First-principles data

Within PBEsol, Ti<sub>2</sub>SnBaO<sub>6</sub> (Amm2) is found to have an atomic volume of 12.7 Å³/atom.